Calculated properties

HSE06 on r2SCAN+rVV10 geometries run on tetragonal (P42/nmc) HfO2 doped with 12.5 at.% Ce (cation basis), +2% biaxial strain relative to the polar phase's (111) plane, lowest-energy orientation for this phase, one Hf28Ce4O64 SQS cell (remark: not checked against measurements; the tetragonal cell is distorted, and is tetragonal only on average) finished: HOMO energy relative to the polar Pca2_1 film, anion-aligned = -0.07 eV, CBO with respect to the polar Pca21 film, aligned at the anions = -0.02 eV